Calculated properties

Crystal  Space group  Case  Method  Remark  Average phonon-defect scattering rate at 2 THz due to the mass difference only [ns⁻¹]  Average phonon-defect scattering rate at 3 THz due to the mass difference only [ns⁻¹]  Average phonon-defect scattering rate at 4 THz due to the mass difference only [ns⁻¹]  Average phonon-defect scattering rate at 6 THz due to the mass difference only [ns⁻¹]  Average phonon-defect scattering rate at 8 THz due to the mass difference only [ns⁻¹]  Average phonon-defect scattering rate at 12 THz due to the mass difference only [ns⁻¹]
α-Al2O3  R-3c  Ge on Al's site, charge -3, Ge relaxed off the site, no free-carrier scattering, 1e20 defects/cm³  PBEsol (partly with r²SCAN force constants) + T-matrix and Boltzmann transport  the same calculation in r2SCAN missed its lab check on dopants that give free carriers  0.27  1.9  9.9  140  77  35
rock salt magnesium oxide  -  cobalt on the magnesium site (CoMg), neutral, 3 unpaired electrons, 1e20 defects/cm³  HSE06 (partly with r²SCAN force constants) + T-matrix and Boltzmann transport  the same calculation in r2SCAN missed its lab check; leaves out scattering by the defect's spin or reorientation  0.22  1.5  8.2  150  40  18